First-principles data

GGA-PBEsol run on tetragonal F₅Fr₂OV (I4mm, #107), (100)-oriented surface, 12.7 Å slab (remark: doubtful: the cell isn't fully relaxed) finished: surface energy = 0.12 J/m2